DFT results

Crystal & Symmetry & System & Theory & Remark & Result \\
\hline
La3Cu & P4/mmm & (110) surface, 12.8 Å film & DFT (LDA) & - & mean density of states in a window of roughly ±0.2 eV centred on E$_F$ 1.488 states/eV per atom \\
Mo$_3$Ta$_2$ & P4/mmm & - & DFT-HSE06 & doubtful: it includes the strain energy of another functional's geometry & formation enthalpy -0.19 eV atom⁻¹ \\
ordered In$_{0.2}$Ga$_{0.8}$P$_{0.2}$As$_{0.8}$ & Imm2 & (0 1 0) facet, film thickness 8.1 Å & DFT-r2SCAN & - & VBM depth below vacuum 5.15 eV \\
Al$_3$Ga$_2$InAs$_6$ & Pmm2 & - & DFT (LDA) & - & theoretical largest E$_g$ near the Fermi energy 0.577 eV; theoretical E$_{LUMO}$ − E$_{HOMO}$ 0.577 eV \\